Calculated properties

compound; system; functional; remark; indium-115 quadrupolar coupling C_Q [MHz]; quadrupole asymmetry parameter η
reduced-density amorphous InGaZnO4 (ρ = 5.53 g cm⁻³); In atom (bonded to 5 O at 2.01 to 2.28 Å), undefected host, quenched structure no. 4; r2SCAN; "such values missed their lab check, which had only other elements; a learned potential made the glass"; 314; 0.64